Computed values

Within a collision-limit estimate on r²SCAN-D4//PBE0-D3(BJ), the gas-phase reaction GeH2(NCMe) → GeH2 + MeCN (NCMe: acetonitrile) (remark: not checked against measurements) is found to have a log10(k∞,max/s⁻¹) at 200 °C of 6.9, a log10(k∞,max/s⁻¹) at 300 °C of 8.5 and a log10(k∞,max/s⁻¹) at 400 °C of 9.6.

Within a collision-limit estimate on PBE0-D3(BJ), the gas-phase reaction NH2I → NH2 + I (remark: not checked against measurements) is found to have a log10(k∞,max/s⁻¹) at 200 °C of -3.5, a log10(k∞,max/s⁻¹) at 300 °C of -0.1 and a log10(k∞,max/s⁻¹) at 400 °C of 2.3.

the gas-phase reaction ZrCl3(OSiH3) → ZrCl3 + OSiH3 was studied in a collision-limit estimate on r²SCAN-D4//PBE0-D3(BJ) (remark: not checked against measurements), where its log10(k∞,max/s⁻¹) at 200 °C equals -40.5, its log10(k∞,max/s⁻¹) at 300 °C equals -30.1 and its log10(k∞,max/s⁻¹) at 400 °C equals -22.9.

Within a collision-limit estimate on CCSD(T)//PBE0-D3(BJ), the gas-phase reaction ZnMe(SMe) → ZnMe + SMe (remark: not checked against measurements) is found to have a log10(k∞,max/s⁻¹) at 200 °C of -19.8, a log10(k∞,max/s⁻¹) at 300 °C of -13.3 and a log10(k∞,max/s⁻¹) at 400 °C of -8.7.

the gas-phase reaction GaCl2(OH) → GaCl(OH) + Cl was studied in a collision-limit estimate on r²SCAN-D4//PBE0-D3(BJ) (remark: not checked against measurements), where its log10(k∞,max/s⁻¹) at 200 °C equals -27.6, its log10(k∞,max/s⁻¹) at 300 °C equals -19.8 and its log10(k∞,max/s⁻¹) at 400 °C equals -14.4.

the gas-phase reaction Sb(NCO)3 → Sb(NCO)2 + NCO was studied in a collision-limit estimate on r²SCAN-D4//PBE0-D3(BJ) (remark: not checked against measurements), where its log10(k∞,max/s⁻¹) at 200 °C equals -17.0, its log10(k∞,max/s⁻¹) at 300 °C equals -10.8 and its log10(k∞,max/s⁻¹) at 400 °C equals -6.5.

Within a collision-limit estimate on ωB97M(2)//PBE0-D3(BJ), the gas-phase reaction W(CO)5(SMe2) → W(CO)5 + Me2S (remark: not checked against measurements) is found to have a log10(k∞,max/s⁻¹) at 200 °C of 0.1, a log10(k∞,max/s⁻¹) at 300 °C of 3.4 and a log10(k∞,max/s⁻¹) at 400 °C of 5.6.

Within a collision-limit estimate on ωB97M(2)//PBE0-D3(BJ), the gas-phase reaction CoCl2(OMe2) → CoCl2 + Me2O (remark: not checked against measurements) is found to have a log10(k∞,max/s⁻¹) at 200 °C of 7.8, a log10(k∞,max/s⁻¹) at 300 °C of 9.3 and a log10(k∞,max/s⁻¹) at 400 °C of 10.4.

the gas-phase reaction MoPhF5 → MoF5 + Ph was studied in a collision-limit estimate on ωB97M-V//PBE0-D3(BJ) (remark: not checked against measurements), where its log10(k∞,max/s⁻¹) at 200 °C equals 5.3, its log10(k∞,max/s⁻¹) at 300 °C equals 7.8 and its log10(k∞,max/s⁻¹) at 400 °C equals 9.5.

Within a collision-limit estimate on r²SCAN-D4//PBE0-D3(BJ), the gas-phase reaction Co(iPr-fmd)2 → Co(iPr-fmd) + iPr-fmd (iPr-fmd: N,N'-diisopropylformamidinato) (remark: not checked against measurements) is found to have a log10(k∞,max/s⁻¹) at 200 °C of -22.3, a log10(k∞,max/s⁻¹) at 300 °C of -14.7 and a log10(k∞,max/s⁻¹) at 400 °C of -9.4.

the gas-phase reaction InCl2(NEt2) → InCl2 + NEt2 was studied in a collision-limit estimate on ωB97M-V//PBE0-D3(BJ) (remark: not checked against measurements), where its log10(k∞,max/s⁻¹) at 200 °C equals -6.3, its log10(k∞,max/s⁻¹) at 300 °C equals -1.8 and its log10(k∞,max/s⁻¹) at 400 °C equals 1.4.

the gas-phase reaction GaCl2(Me-amd) → GaCl(Me-amd) + Cl (Me-amd: N,N'-dimethylacetamidinato) was studied in a collision-limit estimate on ωB97M(2)//PBE0-D3(BJ) (remark: not checked against measurements), where its log10(k∞,max/s⁻¹) at 200 °C equals -31.7, its log10(k∞,max/s⁻¹) at 300 °C equals -23.2 and its log10(k∞,max/s⁻¹) at 400 °C equals -17.2.

Within a collision-limit estimate on PBE0-D3(BJ), the gas-phase reaction VCl3I → VCl3 + I (remark: not checked against measurements) is found to have a log10(k∞,max/s⁻¹) at 200 °C of -1.0, a log10(k∞,max/s⁻¹) at 300 °C of 2.1 and a log10(k∞,max/s⁻¹) at 400 °C of 4.2.

Within a collision-limit estimate on ωB97M-V//PBE0-D3(BJ), the gas-phase reaction WF5(NH2) → WF5 + NH2 (remark: not checked against measurements) is found to have a log10(k∞,max/s⁻¹) at 200 °C of -15.7, a log10(k∞,max/s⁻¹) at 300 °C of -9.7 and a log10(k∞,max/s⁻¹) at 400 °C of -5.4.

the gas-phase reaction PtF5 → PtF4 + F was studied in a collision-limit estimate on CCSD(T)//PBE0-D3(BJ) (remark: not checked against measurements; spin-orbit coupling is treated only roughly; the program warned about an electronic state), where its log10(k∞,max/s⁻¹) at 200 °C equals 0.0, its log10(k∞,max/s⁻¹) at 300 °C equals 2.9 and its log10(k∞,max/s⁻¹) at 400 °C equals 4.9.

the gas-phase reaction SnMe3(NHtBu) → SnMe3 + NHtBu was studied in a collision-limit estimate on r²SCAN-D4//PBE0-D3(BJ) (remark: not checked against measurements), where its log10(k∞,max/s⁻¹) at 200 °C equals -10.3, its log10(k∞,max/s⁻¹) at 300 °C equals -5.1 and its log10(k∞,max/s⁻¹) at 400 °C equals -1.4.

the gas-phase reaction Te(OEt)2 → Te(OEt) + OEt was studied in a collision-limit estimate on PBE0-D3(BJ) (remark: not checked against measurements), where its log10(k∞,max/s⁻¹) at 200 °C equals -3.9, its log10(k∞,max/s⁻¹) at 300 °C equals 0.4 and its log10(k∞,max/s⁻¹) at 400 °C equals 3.4.

Within a collision-limit estimate on ωB97M(2)//PBE0-D3(BJ), the gas-phase reaction Y(guan)3 → Y(guan)2 + guan (guan: N,N'-diisopropyl-2-dimethylamidoguanidinato) (remark: not checked against measurements; the functionals disagree widely) is found to have a log10(k∞,max/s⁻¹) at 200 °C of -32.4, a log10(k∞,max/s⁻¹) at 300 °C of -22.7 and a log10(k∞,max/s⁻¹) at 400 °C of -15.9.

the gas-phase reaction Cu(hfac)(vtms) → Cu(hfac) + SiMe3(vinyl) (hfac: hexafluoroacetylacetonato, vtms: vinyltrimethylsilane) was studied in a collision-limit estimate on ωB97M-V//PBE0-D3(BJ) (remark: not checked against measurements), where its log10(k∞,max/s⁻¹) at 200 °C equals 1.2, its log10(k∞,max/s⁻¹) at 300 °C equals 4.4 and its log10(k∞,max/s⁻¹) at 400 °C equals 6.7.

Within a collision-limit estimate on ωB97M(2)//PBE0-D3(BJ), the gas-phase reaction Mn(nacnac)2 → Mn(nacnac) + nacnac (nacnac: N,N'-dimethyl-2,4-pentanediiminato) (remark: not checked against measurements) is found to have a log10(k∞,max/s⁻¹) at 200 °C of -24.1, a log10(k∞,max/s⁻¹) at 300 °C of -16.3 and a log10(k∞,max/s⁻¹) at 400 °C of -10.8.

the gas-phase reaction Ni(CO)3(N2) → Ni(CO)3 + N2 was studied in a collision-limit estimate on ωB97M(2)//PBE0-D3(BJ) (remark: not checked against measurements), where its log10(k∞,max/s⁻¹) at 200 °C equals 9.2, its log10(k∞,max/s⁻¹) at 300 °C equals 10.5 and its log10(k∞,max/s⁻¹) at 400 °C equals 11.5.

Within a collision-limit estimate on PBE0-D3(BJ), the gas-phase reaction MgCpPh → MgCp + Ph (remark: not checked against measurements) is found to have a log10(k∞,max/s⁻¹) at 200 °C of -14.7, a log10(k∞,max/s⁻¹) at 300 °C of -9.0 and a log10(k∞,max/s⁻¹) at 400 °C of -5.0.

Within a collision-limit estimate on PBE0-D3(BJ), the gas-phase reaction Hf(NMe2)4(NH3) → Hf(NMe2)4 + NH3 (remark: not checked against measurements; at the collision or kT/h limit) is found to have a log10(k∞,max/s⁻¹) at 200 °C of 13.0.

the gas-phase reaction InH2(SMe) → InH2 + SMe was studied in a collision-limit estimate on ωB97M(2)//PBE0-D3(BJ) (remark: not checked against measurements), where its log10(k∞,max/s⁻¹) at 200 °C equals -16.3, its log10(k∞,max/s⁻¹) at 300 °C equals -10.4 and its log10(k∞,max/s⁻¹) at 400 °C equals -6.3.